| Compound | Symmetry | Method | Remark | Result |
|---|---|---|---|---|
| Bi13O20 | I23 | r²SCAN and HSE06 | signs depend on the cell's orientation | piezoelectric constant d14 -32.1 pC/N |
| MgMnO(PO4) | Cc | r²SCAN+U and HSE06 | signs depend on the cell's orientation | piezoelectric constant d31 -3.3 pC/N; piezoelectric constant d32 3.4 pC/N; piezoelectric constant d33 -4.6 pC/N; piezoelectric constant d35 3.3 pC/N |
| Cs3SbO3 | P213 | r²SCAN+rVV10 and r²SCAN | signs depend on the cell's orientation | piezoelectric constant d14 3.7 pC/N |
| BaMnIrO6 | P312 | r²SCAN+U and HSE06 | signs depend on the cell's orientation | piezoelectric constant d14 -5.0 pC/N; piezoelectric constant d22 -0.2 pC/N |